Simulation summary

amorphous oxide with a metal composition of In:Ga:Zn = 2:3:1, O atom (neighbours Ga at 1.84 Å (which has 4 O), Ga at 1.85 Å (4 O), In at 2.25 Å (6 O); 2.57 Å from the defect) at interstitial H (charge -1; as H on metal; nearest metals Ga at 1.5 Å, Ga at 2.4 Å, Ga at 2.8 Å, Ga at 3.1 Å and Ga at 3.3 Å) by HSE06 on r2SCAN geometries (remark: such values missed their lab check; a learned potential made the glass; usually not the lowest form at this charge; includes a lasting rearrangement of the glass) → quadrupole coupling C_Q of ¹⁷O 4.76 MHz, field-gradient asymmetry η 0.56
V_O–F complex near the a-La2O3/a-HfO2 interface, 0.5 Å into the a-HfO2 from interface 1 by HSE (remark: one site in one model; shallow levels aren't counted) → stable charge across the gap of amorphous La2O3 1 e
Mg_i in amorphous HfO2, charge: +2, configurational average over supercells by r²SCAN (remark: a learned potential made the glass) → Bader charge of Mg (at the transition state of migration) 1.74 e, net spin moment (at the transition state of migration) 0.0 μB, distance from Mg to its nearest atom (at the transition state of migration) 1.90 Å, strain energy of the glass (at the transition state of migration) 3.25 eV
amorphous oxide of In and Ga in the atomic ratio 1:2, In atom (with a share of the trapped electrons; neighbours O at 2.12, 2.19 and 2.28 Å; H at 2.18 Å; nearest metal In at 2.87 Å; 2.06 Å from the defect) at an O vacancy holding one H (charge -1; as H on metal; the missing O was bonded to 1 In and 2 Ga; nearest metals Ga at 1.8 Å, In at 2.1 Å, Ga at 2.4 Å, In at 3.0 Å and Ga at 3.6 Å) by r2SCAN ΔSCF (remark: not checked against measurements; a learned potential made the glass; it may ionize in a larger cell; metals trap two of the electrons, and in HSE06 such forms are almost never as stable as charge +1; without the cell's charged background, about 0.2 eV higher per unit of positive charge) → core-level In 3d binding-energy shift (relative to its element's mean in the defect-free film) -0.69 eV
N_O defect near the interface between amorphous HfO2 and the amorphous InGaZn4O7 beneath it, site with 1 Ga, 1 In and 2 Zn neighbors in amorphous InGaZn4O7, 1.9 Å away from interface 2 by r²SCAN (remark: one site in one model; the glass itself may hold the carrier; a nearby site is lower; a lower state of another sort isn't counted; includes a wider rearrangement of the stack; not converged with the cell's size; the same calculation in HSE06 missed its lab check) → transition level above valence band of amorphous InGaZn4O7 (+5/-1) 0.87 eV
ordered Mg0.5Zn0.5Se [P-4m2, no. 115], Hf_Mg center, alloy with ordered site occupancies by r2SCAN+rVV10 with HSE06 band edges (remark: such peaks were too low in GaN) → emission peak if radiative (hole capture at charge +1) 1.59 eV
amorphous oxide of Ga and Zn in the atomic ratio 1:1, O atom (bonded to 4 Zn; 3.97 Å from the defect) at interstitial H (charge -1; as H on metal; nearest metals Zn at 1.7 Å, Zn at 1.8 Å, Ga at 3.0 Å, Ga at 3.1 Å and Ga at 3.1 Å) by LAK on r2SCAN geometries (remark: such values missed their lab check; a learned potential made the glass; usually not the lowest form at this charge) → quadrupole coupling C_Q of ¹⁷O -2.36 MHz
wurtzite GaN [P6_3mc, no. 186], (V_Ga–S_N) defect complex, spin magnetic moments of 2 and 1 μB in charge states 0 and -1, respectively by DD-r2SCAN → mass-weighted displacement ΔQ between the charge states (0/-1) 1.64 amu^½ Å, largest displacement of an atom between the charge states (0/-1) 0.10 Å